{"compound": "ZrSi2C2Sn", "space_group": "P3m1, No. 156", "method": "LDA", "N(E) within ~0.2 eV of E_F [states/eV per atom]": 0.555}
{"compound": "TlSe", "space_group": "F-43m, No. 216", "method": "PBE", "N(E) within ~0.2 eV of E_F [states/eV per atom]": 0.681, "mean Fermi speed [10⁵ m/s]": 4.218, "E − E(I4/mcm) [meV per atom]": 92.20}